DFT results

| Compound | Space group | Method | Mean Bader charge (Ca) [e] | Mean Bader charge (Pd) [e] | Mean Bader charge (Zn) [e] |
|---|---|---|---|---|---|
| Ca3PdZn2 | Pnma | DFT (r2SCAN) | 1.31 | -1.55 | -1.19 |